{"formula": "amorphous Ga-Zn oxide (Ga:Zn = 5:1)", "case": "Ga atom (neighbours O at 1.89, 1.93, 1.94, 1.99 and 2.06 Å; nearest metal Zn at 2.69 Å; 3.8 Å from the defect) at an O vacancy (charge +1; the missing O was bonded to 3 Ga; nearest metals Ga at 1.6 Å, Ga at 1.7 Å, Ga at 2.6 Å, Ga at 3.3 Å and Ga at 3.4 Å)", "xc": "DFT-r2SCAN", "remark": "a learned potential made the glass; the structure isn't a minimum in HSE06; this form is never the stable one in HSE06", "l = 0 component of the spin population in the atom's PAW augmentation sphere [electrons]": -0.001, "p contribution to the atom's net spin in its projector augmented-wave (PAW) sphere [electrons]": -0.001, "d-projected spin population within the atomic PAW sphere [electrons]": 0.000}
{"formula": "amorphous Ga-Zn-O with Ga:Zn = 1:1", "case": "Zn atom (neighbours O at 2.00, 2.13, 2.14 and 2.24 Å; nearest metal Zn at 2.81 Å; 1.55 Å from the defect) with the most spin in its sphere at an O vacancy (charge +1; the missing O was bonded to 1 Ga and 3 Zn; nearest metals Zn at 1.6 Å, Zn at 1.7 Å, Zn at 2.4 Å, Ga at 3.1 Å and Ga at 3.3 Å)", "xc": "DFT-r2SCAN", "remark": "a learned potential made the glass; this form is never the stable one in HSE06", "l = 0 component of the spin population in the atom's PAW augmentation sphere [electrons]": 0.073, "p contribution to the atom's net spin in its projector augmented-wave (PAW) sphere [electrons]": 0.054, "d-projected spin population within the atomic PAW sphere [electrons]": 0.006}
{"formula": "amorphous InGaZnO4 (cooled at 270 K/ps)", "case": "In atom (neighbours O at 2.14, 2.16, 2.25 and 2.27 Å; nearest metal Ga at 3.06 Å; 2.02 Å from the defect) with the most spin in its sphere at an O vacancy holding one H (charge 0; as H on metal; the missing O was bonded to 2 In and 1 Ga; nearest metals In at 2.0 Å, Zn at 2.2 Å, Zn at 2.6 Å, Zn at 2.7 Å and Ga at 2.9 Å)", "xc": "LAK on r2SCAN geometries", "remark": "a learned potential made the glass; it may ionize in a larger cell", "l = 0 component of the spin population in the atom's PAW augmentation sphere [electrons]": 0.199, "p contribution to the atom's net spin in its projector augmented-wave (PAW) sphere [electrons]": 0.070, "d-projected spin population within the atomic PAW sphere [electrons]": -0.003}
{"formula": "In-Ga-Zn oxide (amorphous, 2:1:3 metal atomic ratio)", "case": "O atom (neighbours Zn at 1.95 Å (which has 3 O), Zn at 1.96 Å (4 O), In at 2.18 Å (4 O); 2.54 Å from the defect) at an O vacancy (charge +1; the missing O was bonded to 1 In and 2 Zn; nearest metals Zn at 1.5 Å, In at 2.0 Å, Zn at 2.6 Å, Zn at 3.3 Å and Zn at 3.4 Å)", "xc": "DFT-r2SCAN", "remark": "a learned potential made the glass; it may ionize in a larger cell; this form is never the stable one in HSE06", "l = 0 component of the spin population in the atom's PAW augmentation sphere [electrons]": 0.013, "p contribution to the atom's net spin in its projector augmented-wave (PAW) sphere [electrons]": 0.104}